DFT results

| Crystal | Symmetry | Functional | Result |
|---|---|---|---|
| K$_{2}$LiMnCl$_{6}$ | No. 164 | r2SCAN+U+rVV10 | main component V$_{zz}$ of the EFG tensor at K 0.68 ×10²¹ V/m²; quadrupole asymmetry parameter for potassium 0.00; absolute value of the nuclear quadrupole coupling constant of potassium 0.990 MHz; highest K NQR frequency 0.495 MHz; main component V$_{zz}$ of the EFG tensor at Li 0.05 ×10²¹ V/m²; quadrupole asymmetry parameter for lithium 0.00 |
| Sc6RuCu | I4/mmm | r2SCAN | average Sc Bader charge 0.72 e; average Ru Bader charge -2.68 e; average Cu Bader charge -1.65 e |
| K$_{8}$P$_{2}$S | No. 71 | r2SCAN+rVV10 shifted to the HSE06 gap | index of refraction for a-polarized light (589 nm) 2.45; n (E ∥ b, λ = 589 nm) 2.41; refractive index n$_{c}$ at 589 nm 2.76 |
| Sr$_{7}$Ir$_{4}$O$_{19}$ | No. 2 | r2SCAN | stiffness coefficient c$_{24}$ -2.7 GPa; stiffness coefficient c$_{25}$ 0.8 GPa; stiffness coefficient c$_{26}$ -3.0 GPa; stiffness coefficient c$_{34}$ 1.2 GPa; stiffness coefficient c$_{35}$ 6.8 GPa; stiffness coefficient c$_{36}$ -5.9 GPa |
| Ag$_{2}$NiCr$_{3}$Se$_{8}$ | No. 166 | r2SCAN | rigidity modulus 17.2 GPa; Young's modulus 47.9 GPa; Poisson ratio 0.39; theoretical density 5.92 g cm⁻³; bulk modulus B 73.5 GPa; universal elastic anisotropy index 0.16 |
| Gd$_{3}$AgSiS$_{7}$ | No. 173 | r2SCAN | net magnetic moment μ 0.58 Bohr magnetons per atom |
| LiCaSb | No. 62 | r2SCAN | bandgap pressure coefficient α$_{P}$ -92.2 meV/GPa; computed dE_g/d ln V 3.39 eV; computed volume deformation potential of the minimum direct band gap 3.39 eV; bulk modulus B 36.7 GPa |
| NiTiF$_{6}$ | No. 148 | r2SCAN+U | Néel temperature T$_{N}$ 4.9 K; mean-field transition temperature T$_{MF}$ 6.5 K; Weiss constant θ -7.3 K; magnon bandwidth 1.8 meV; maximum magnon velocity 1.1 km/s |